HfCl4 adsorbed on hydroxylated α-Al2O3(0001), with 5.1 terminal OH and 5.1 bridging OH per nm², molecularly adsorbed at 0.73 per nm² by HSE06-D3//r2SCAN+rVV10 (remark: not checked against measurements; a bond of the surface opens) => adsorption energy E_ads (negative = exothermic) -2.16 eV
H2O on the bare GaP(110) surface, molecularly adsorbed at 0.80 per nm² by ωB97M-V//r2SCAN+rVV10 (remark: the same calculation in r2SCAN+rVV10 missed its lab check) => adsorption energy E_ads (negative = exothermic) -1.04 eV
MoO2I2 on Mo(110) by optB88-vdW//rev-vdW-DF2 (remark: the same calculation in rev-vdW-DF2 missed its lab check) => E_ads (negative if bound) -6.14 eV, reaction energy to form it from solid molybdenum and gaseous HI, H2O and H2 -7.05 eV
Ir(acac)3(ads) on Ir(111) at a precoverage of 11.2 Al nm⁻², 1.61 nm² cell, acac: acetylacetonate by r2SCAN+rVV10//rev-vdW-DF2 (remark: the same calculation in rev-vdW-DF2 missed its lab check on clean surfaces; the search may have missed a lower arrangement of the layer) => E_ads (negative if bound) -0.70 eV
AlEt3 adsorbed on hydroxylated anatase TiO2(001), with 4.7 terminal OH per nm², molecularly adsorbed at 0.78 per nm² by RPBE-D3//r2SCAN+rVV10 (remark: not checked against measurements; the real surface's reconstruction is left out; counts from the monomer, though the vapour can be largely dimers) => adsorption energy E_ads (negative = exothermic) -1.32 eV
SiH3Br(ads) on hex. MoSi2(10-11) (Si-term.) by rev-vdW-DF2 (remark: this method missed its lab check) => E_ads (negative if bound) -0.40 eV, formation energy referenced to gas-phase SiH4, HBr and H2 -1.13 eV
2,2,6,6-tetramethyl-3,5-heptanedione (enol) adsorbed on amorphous HfO2 with 6.7 OH per nm², molecularly adsorbed at 0.42 per nm² by rev-vdW-DF2//r2SCAN+rVV10 (remark: not checked against measurements; one small patch, and a learned potential made the glass) => adsorption energy E_ads (negative = exothermic) -1.32 eV
BuOH adsorbed on α-cristobalite SiO2(101) with 4.9 single silanols per nm², coverage 0.61 per nm², intact by ωB97M-V//r2SCAN+rVV10 (remark: the same calculation in r2SCAN+rVV10 missed its lab check) => adsorption energy E_ads (negative = exothermic) -0.95 eV
CF2 on Si(111) whose top Si atoms each carry one Cl, molecularly adsorbed at 0.87 per nm² by HSE06-D3//r2SCAN+rVV10 (remark: not checked against measurements; at best metastable, as a reacted form is lower in r2SCAN+rVV10) => adsorption energy E_ads (negative = exothermic) -0.11 eV
CH4 adsorbed on freestanding monolayer h-BN, molecularly adsorbed at 0.74 per nm² by rev-vdW-DF2//r2SCAN+rVV10 (remark: not checked against measurements) => adsorption energy E_ads (negative = exothermic) -0.12 eV
AlH3(N(CH3)3) adsorbed on Al-terminated θ-CuAl2(001) precovered with 8.2 Cl per nm², supercell area of 1.46 nm² by RPBE//rev-vdW-DF2 (remark: the same calculation in rev-vdW-DF2 missed its lab check on clean surfaces; the surface itself rearranges) => E_ads (negative if bound) -0.63 eV
HCl adsorbed on the Ru(0001) surface precovered with 6.9 × 10^14 Cl atoms/cm², supercell area of 1.02 nm² by r2SCAN+rVV10//rev-vdW-DF2 (remark: the same calculation in rev-vdW-DF2 missed its lab check on clean surfaces; an adsorbed state may be short-lived) => E_ads (negative if bound) -0.20 eV